DFT results

Within r²SCAN, intermetallic LuZn [Pm-3m] (on the lattice of ZrZn) is found to have an electrical resistivity at 300 K of 24.7 uOhm cm.

Pt3In2S2 [R-3m] (on the lattice of Rh3In2S2) was studied in GGA-PBEsol, where its electrical resistivity at 300 K equals 55.9 uOhm cm.

Within GGA-PBEsol, intermetallic Y3RhZn2 [P4/mmm] is found to have an electrical resistivity at 300 K of 33.5 uOhm cm.

Within GGA-PBEsol, V2WSi6 [C222] is found to have an electrical resistivity at 300 K of 40.3 uOhm cm.

the tantalum niobium hafnium nitride Ta2NbHfN4 [Pmm2] was studied in GGA-PBEsol, where its electrical resistivity at 300 K equals 25.1 uOhm cm.

intermetallic BaSrAuAg [F-43m] was studied in GGA-PBEsol, where its electrical resistivity at 300 K equals 24.6 uOhm cm.

intermetallic Ag3Al [R-3m] was studied in GGA-PBEsol, where its electrical resistivity at 300 K equals 5.1 uOhm cm. As measured, Ag3Al (P4332) has a resistivity of 36.4 μΩ cm (298 K).

Within GGA-PBEsol, the barium silver germanide BaAgGe3 [I4mm] is found to have an electrical resistivity at 300 K of 16.4 uOhm cm.

Within GGA-PBEsol, Ni3ZnAl2 [P4/mmm] is found to have an electrical resistivity at 300 K of 7.1 uOhm cm.

Within GGA-PBEsol, Ti2TaPd [P4/mmm] is found to have an electrical resistivity at 300 K of 19.5 uOhm cm.

the iridium boride IrB [Cmcm] (on the lattice of NiB) was studied in r²SCAN, where its electrical resistivity at 300 K equals 18.4 uOhm cm.

Within r²SCAN, intermetallic Nb3In [Cmmm] is found to have an electrical resistivity at 300 K of 26.0 uOhm cm.